r²SCAN+rVV10 run on α-cristobalite SiO2(101) with single silanols (one OH per surface Si) at 4.9 per nm², reaction O-Zr(C5H5)(NMe2)2* + OH → O-Zr(C5H5)(NMe2)(OH)* + NMe2 (ligand's substitution by a radical; following O-H* + ZrCp(NMe2)3 → O-Zr(C5H5)(NMe2)2* + HNMe2; the grafted Zr is bonded to one O of the surface), lateral cell area of 1.63 nm² finished: ΔZPE of reaction (separated reactants → separated products) = 0.00 eV
PBEsol on HSE06 geometries run on rocksalt MgO, substitutional Sc impurity at the Mg site next to a substitutional F impurity at the O site (Sc_Mg–F_O), charge 0, spin 1, about Cs symmetry, nucleus: Sc with 5 O at 2.19 to 2.26 Å and 1 F at 2.34 Å, part of the defect and with the most spin (remark: transition-metal guests' couplings missed their lab check; the ground state is unsure; not a gapped ground state in this method; the orbital term is left out, and may be large) finished: ⁴⁵Sc isotropic hfc constant = 76.6 MHz, ⁴⁵Sc dipolar hyperfine coupling constant T (A∥ = a_iso + 2T) = -12.4 MHz